DFT results

Compound, Case, Theory, Lowest harmonic frequency [cm⁻¹]
gaseous Zn2(C6H12NS2)4 (C6H12NS2 has SMILES CCN(C(=S)[S-])C(C)C), from the crystalline phase in P21/c with Z_prim = 2, rev-vdW-DF2, 10
gaseous Zr2(C8H13O3)2(OiPr)6 (C8H13O3 has SMILES CC([O-])=CC(=O)OC(C)(C)C), from the crystalline phase in P-1 with Z_prim = 2, rev-vdW-DF2, 11
gaseous In2(C7H17N2O)2(Me)4 (C7H17N2O has SMILES CN(C)CC([O-])CN(C)C), "from the crystal with space group P-1, 1 formula unit per primitive cell, an ordered model of a disordered crystal", rev-vdW-DF2, 11